DFT results

compound	space group	case	theory	result
GeSiN₂O	Cm, no. 8	B_Si defect, 1/6 substitution	vdW-DF-C09	calculated max. energy gap near EF 3.148 eV; calculated energy of the lowest unoccupied state relative to the highest occupied state 0.094 eV
GaAuPAs	R3m, no. 160	(11-20) facet, 7.8 Å thick film	PBEsol	electron affinity (EA) 4.68 eV
CuPt-ordered InGaSb2	R3m	(11-20) surface, 11.4 Å film	HSE06	electron affinity (EA) 3.88 eV
PdPtSi₂	P2₁/m, no. 11	Ge_Si defect (site 1 of 2), ε_biaxial = -3%, strain plane (010) in the ordered-cell basis, Ge doping level 6.25%	PBEsol	density of electronic states g(E) within roughly 0.4 eV on either side of the Fermi level 0.230 states/eV per atom